Simulation summary

CaFeOS in P2_1 (with the lattice vectors of CaFeOSe) was studied in DFT-PBEsol, where its maximum local spin moment equals 3.098 μ_B.

Within DFT-PBE, Mn5Rh3Y2 in Cmc2_1 is found to have a maximum local spin moment of 3.640 μ_B.

Within vdW-DF2, Mo2Se2Te4V in P3m1 (+2% isotropic strain within the (0001) plane) is found to have a maximum local spin moment of 1.299 μ_B, an E_strain of 6.685 meV/atom and a direction-averaged in-plane stress σip (positive for tension) of 1.791 GPa.

Within HSE06+D3(BJ), NdOBiS2 in P4/nmm is found to have a maximum local spin moment of 2.831 μ_B.

NaNdO2 in R-3m (at 9 gigapascals) was studied in DFT-HSE06, where its maximum local spin moment equals 2.825 μ_B.

CuF6Hf in R-3 was studied in DFT-HSE06, where its maximum local spin moment equals 0.892 μ_B.

Within DFT-HSE06, FeInO4 in P2_1/c is found to have a maximum local spin moment of 2.945 μ_B.

Within DFT-PBEsol, Al2MnO6Ti in R3 (+0.5% isotropic strain within the (0001) plane) (remark: not the ground state) is found to have a maximum local spin moment of 4.044 μ_B, an E_strain of 0.680 meV/atom and a direction-averaged in-plane stress σip (positive for tension) of 2.286 GPa.

A 2D slab of AmOCl (americium oxychloride) was studied in rev-vdW-DF2+U+SOC, where its maximum local spin moment equals 5.764 μ_B and its maximum absolute site-resolved orbital moment m_orb equals 1.727 μ_B.

CuGeMn2 in P4/mmm (parallel magnetic moments) was studied in SCAN+rVV10, where its maximum local spin moment equals 3.052 μ_B.

Within DFT-HSE06, Rb3CrTe4 in I-43m (-1.5% biaxial strain in the (001) plane) is found to have a maximum local spin moment of 2.928 μ_B.

Within r²SCAN+rVV10, CrF6Tl in R-3 (+0.75% isotropic strain within the (0001) plane) is found to have a maximum local spin moment of 2.527 μ_B, a mL (most magnetic element) of -0.029 μ_B, an E_strain of 0.219 meV/atom and a direction-averaged in-plane stress σip (positive for tension) of 0.353 GPa.

Within r²SCAN+rVV10, MoBr4 (molybdenum tetrabromide) in C2/m (+1.6% [001] uniaxial strain, lateral dimensions fixed) is found to have a maximum local spin moment of 0.830 μ_B.

Within N12, Mn2CoAl in F-43m (+0.75% biaxial strain in the (110) plane) (remark: doubtful) is found to have a maximum local spin moment of 2.158 μ_B, an E_strain of 1.538 meV/atom and a direction-averaged in-plane stress σip (positive for tension) of 3.130 GPa.

Within DFT-HSE06, BaSrMnZn2As2O2 in I4mm (+1% biaxial strain in the (001) plane) is found to have a maximum local spin moment of 4.470 μ_B.

Within r²SCAN+rVV10, MnSe3V in P2_1/m is found to have a maximum local spin moment of 3.795 μ_B.